Simulation summary

Within MACE-MPA-0 (machine-learned potential), Sb substituting for Al in YRu3Al2 (P6/mmm) (1 in 12) is found to have a substitution energy of 0.69 eV.